We ran rev-vdW-DF2//r²SCAN+rVV10 on the reaction [C4H12NSi]H* + HfCl4 → [C4H12NSi]HfCl3* + HCl at a full inhibitor layer of bis(dimethylamino)dimethylsilane (bound by SiMe2(NMe2)2 + 2 H* → SiC4H13N* + C2H7N; 2.0 per nm²) on amorphous WO3 with an OH density of 4.1 nm⁻², as a model of native W oxide (lateral cell area: 1.46 nm²) (remark: not checked against measurements; from a constrained structure, not a true saddle; one patch of a glass that a learned potential made; other bonds change too; the products lie above the transition state; the reference layer relaxed to a lower form) and found that its ETS relative to the separated reactants is -0.15 eV.

We ran r²SCAN on HSE06 geometries on Mg on Al's site next to interstitial H in α-Al2O3 (R-3c) (charge +2, spin 1, about C1 symmetry, nucleus: O with 4 Al at 1.87 to 2.02 Å, 2.48 Å from the atom with the most spin) (remark: in a test radical the isotropic part was over 25% off the all-electron value) and found that its ¹⁷O isotropic hyperfine coupling constant is -12.7 MHz and its ¹⁷O dipolar hyperfine coupling T (A∥ = a_iso + 2T) is -13.1 MHz.

We ran HSE06 ΔSCF on r²SCAN+rVV10 geometries on a surface Mg atom (bonded to 5 O, and to O of the adsorbate; 0.1 Å above the adsorbate-free surface's top heavy atom) beside intact adsorbed acetic acid on bare MgO(100) (coverage 0.71 per nm²) (remark: at best metastable, as a reacted form is lower) and found that its binding energy offset of the magnesium 2p3/2 photoemission peak from the substrate's own peak is 0.63 eV.

We ran ωB97M-V//ωB97X-D3(BJ) on gaseous TeI4 (name: tellurium tetraiodide) (remark: not checked against measurements) and found that its vertical IE is 8.30 eV, its adiabatic ionization potential with rearrangement of the cation is 7.87 eV and its EA (adiabatic) is 3.63 eV.

We ran DFT (LDA) on Ba3Zr2O7 in the Ruddlesden-Popper structure ((001) film at 0% biaxial strain, space group Cmcm, the ideal Ruddlesden-Popper cell's axes a ≤ b, single domain at 0 K and fixed strain) (remark: not checked against measurements; functionals give different space groups) and found that its smallest principal value of the zero-frequency dielectric tensor is 24.2, its intermediate principal component of the diagonalized static dielectric tensor is 42.1 and its maximum principal static relative permittivity is 53.1.

We ran r²SCAN+rVV10 on pyridine adsorbed on Mo(110), with half a layer of O in threefold hollows (2×1) (0.89 intact molecules per nm²) and found that its adsorption-induced deformation energy of the surface is 0.14 eV, its molecular deformation energy on adsorption is 0.07 eV, its interaction energy of the deformed adsorbate and surface is -1.51 eV and its change in nonlocal dispersion energy on adsorption is -0.50 eV.

We ran r²SCAN+rVV10//rev-vdW-DF2 on the elementary step Rh(cyclo[CCHCHCHCH])(COD)* → Rh(COD)* + cyclo[CCHCHCHCH]* over Rh(111) (cod: 1,5-cyclooctadiene) (remark: this method puts whole depositions too far uphill; the slab's lower magnetic state isn't used) and found that its ΔE of reaction with adsorbates at infinite separation is 0.56 eV.

We ran HSE06 on r²SCAN geometries on an In atom (with a share of the trapped electrons; neighbours O at 2.13, 2.17 and 2.20 Å; nearest metal Zn at 2.58 Å; 2.58 Å from the defect) at interstitial H (charge -1; as a hydroxyl; nearest metals Ga at 2.4 Å, Zn at 2.5 Å, Zn at 2.5 Å, In at 2.6 Å and In at 3.1 Å) in low-density amorphous structure of InGaZnO4 at 5.24 grams per cubic centimetre (remark: such values missed their lab check, which had only other elements; a learned potential made the glass; metals trap two of the electrons, and in HSE06 such forms are almost never as stable as charge +1; includes a lasting rearrangement of the glass) and found that its ¹¹⁵In NQCC (C_Q) is -358 MHz and its η (EFG) is 0.56.